Calculated properties

a-GaZnO (Ga:Zn = 5:1), O atom (bonded to 3 Ga; 3.87 Å from the defect) at an O vacancy with one H 4.0 Å away (charge +1; as H on metal; the missing O was bonded to 3 Ga; the metals nearest to the vacant site are Ga at 1.7 Å, Ga at 2.1 Å, Ga at 2.4 Å, Ga at 3.0 Å and Ga at 3.4 Å); DFT-r2SCAN (remark: such values missed their lab check; a learned potential made the glass; includes a lasting rearrangement of the glass); C_Q (e²qQ/h) of ¹⁷O: 4.85 MHz; η (EFG): 0.59
amorphous InGaZnO4 of low density (5.24 g/cm³), O atom (bonded to 2 In, 1 Ga and 1 Zn; 3.46 Å from the defect) at an O vacancy holding one H (charge -1; as H on metal; the missing O was bonded to 1 In, 1 Ga and 1 Zn; nearest metals Ga at 1.5 Å, Zn at 1.7 Å, In at 2.3 Å, Zn at 3.0 Å and Zn at 3.3 Å); HSE06 on r2SCAN geometries (remark: such values missed their lab check; a learned potential made the glass; it may ionize in a larger cell; metals trap two of the electrons, and in HSE06 such forms are almost never as stable as charge +1; the sign means little, as η is near 1); C_Q (e²qQ/h) of ¹⁷O: 2.43 MHz
amorphous oxide with a metal composition of In:Ga:Zn = 1:4:1, O atom (bonded to 1 Ga and 3 Zn at 1.85 to 2.05 Å), undefected host, quenched structure no. 4; HSE06 on r2SCAN geometries (remark: such values missed their lab check; a learned potential made the glass; the sign means little, as η is near 1); C_Q (e²qQ/h) of ¹⁷O: -2.79 MHz
a-InGaO (In:Ga = 1:2), O atom (bonded to 3 Ga at 1.87 to 2.05 Å), undefected host, quenched structure no. 5; DFT-r2SCAN (remark: such values missed their lab check; a learned potential made the glass); C_Q (e²qQ/h) of ¹⁷O: 4.70 MHz; η (EFG): 0.08
amorphous oxide with a metal composition of In:Ga:Zn = 5:1:6, O atom (bonded to 1 In and 2 Zn; to 2 In and 2 Zn without the defect; 2.69 Å from the defect) at an O vacancy (charge +2; the missing O was bonded to 4 Zn; nearest metals Zn at 2.0 Å, Zn at 2.1 Å, Zn at 2.1 Å, Zn at 2.3 Å and Ga at 3.3 Å); LAK on r2SCAN geometries (remark: such values missed their lab check; a learned potential made the glass); C_Q (e²qQ/h) of ¹⁷O: -4.86 MHz
a-InZnO (In:Zn = 2:1), O atom (bonded to 1 In and 3 Zn; 3.43 Å from the defect) at an O vacancy holding one H (charge +1; as H on metal; the missing O was bonded to 3 In and 1 Zn; nearest metals In at 2.1 Å, Zn at 2.4 Å, In at 2.6 Å, In at 2.7 Å and In at 3.0 Å); LAK on r2SCAN geometries (remark: such values missed their lab check; a learned potential made the glass; includes a lasting rearrangement of the glass); C_Q (e²qQ/h) of ¹⁷O: 1.80 MHz
a-InGaO (In:Ga = 3:1), O atom (bonded to 3 In; 3.73 Å from the defect) at an O vacancy (charge +2; the missing O was bonded to 3 In and 1 Ga; nearest metals In at 2.2 Å, Ga at 2.2 Å, In at 2.3 Å, In at 2.5 Å and In at 3.3 Å); HSE06 on r2SCAN geometries (remark: such values missed their lab check; a learned potential made the glass; the structure isn't a minimum in HSE06); C_Q (e²qQ/h) of ¹⁷O: 4.18 MHz
amorphous oxide with a metal composition of In:Ga:Zn = 1:3:2, O atom (bonded to 2 In and 2 Zn at 1.95 to 2.59 Å), undefected host, quenched structure no. 6; HSE06 on r2SCAN geometries (remark: such values missed their lab check; a learned potential made the glass); C_Q (e²qQ/h) of ¹⁷O: 4.25 MHz
amorphous In-Ga-Zn oxide (In:Ga:Zn = 1:3:6), O atom (bonded to 1 In, 1 Ga and 2 Zn at 1.90 to 2.28 Å), defect-free, quenched sample 5; HSE06 on r2SCAN geometries (remark: such values missed their lab check; a learned potential made the glass); C_Q (e²qQ/h) of ¹⁷O: -2.07 MHz
amorphous In-Ga-Zn oxide (In:Ga:Zn = 3:2:1), O atom (bonded to 2 In and 1 Ga; 2.87 Å from the defect) at an O vacancy holding two H (charge +2; as one H on metal and a hydroxyl; the missing O was bonded to 2 In, 1 Ga and 1 Zn; nearest metals Zn at 1.8 Å, Ga at 1.9 Å, In at 2.8 Å, In at 2.8 Å and In at 3.2 Å); HSE06 on r2SCAN geometries (remark: such values missed their lab check; a learned potential made the glass); C_Q (e²qQ/h) of ¹⁷O: 3.50 MHz
amorphous oxide with a metal composition of In:Ga:Zn = 2:3:1, O atom (bonded to 2 Ga and 1 Zn; 3.12 Å from the defect) at an O vacancy holding two H (charge 0; as two H on metals; the missing O was bonded to 1 In, 2 Ga and 1 Zn; nearest metals Ga at 2.0 Å, Ga at 2.2 Å, In at 2.3 Å, Zn at 2.8 Å and Ga at 3.4 Å); DFT-r2SCAN (remark: such values missed their lab check; a learned potential made the glass); C_Q (e²qQ/h) of ¹⁷O: 5.63 MHz; η (EFG): 0.56
amorphous In-Ga-Zn oxide (In:Ga:Zn = 3:1:2), O atom (bonded to 2 In and 1 Ga; 3.93 Å from the defect) at interstitial H (charge +1; as a hydroxyl; nearest metals Zn at 2.4 Å, Zn at 2.5 Å, Zn at 2.7 Å, Zn at 2.8 Å and Ga at 3.1 Å); HSE06 on r2SCAN geometries (remark: such values missed their lab check; a learned potential made the glass); C_Q (e²qQ/h) of ¹⁷O: 5.27 MHz